* Ta (110)/CaO (100) Schottky contact, lattice match 2: r2SCAN+rVV10 with HSE06 band edges (remark: this method failed a lab check: a barrier's change between two metals on one substrate) n-type barrier height 1.04 eV, p-type barrier height 4.27 eV
* WB₂ (0001)/cubic ZnS (110): r2SCAN+rVV10 minimum distance across the interface d_min 2.43 Å, interface dipole Δ 0.727 eV